DFT results

the gas-phase dissociative ionization e⁻ + MoO2Cl(OEt) → MoO2(OEt) + Cl⁺ + 2 e⁻; ωB97M-V//ωB97X-D3(BJ) (remark: not checked against measurements); minimum energy thermochemically required for the reaction at 0 K: 17.19 eV
pristine Rh(111), Br atom (bonded to H, and to Rh of the surface) of intact adsorbed HBr, adsorbed at an areal density of 1.01/nm²; RPBE ΔSCF on r2SCAN+rVV10 geometries (remark: at best metastable, as a reacted form is lower); BE(Br 3d5/2) relative to the Fermi edge with single-line experimental calibration: 70.52 eV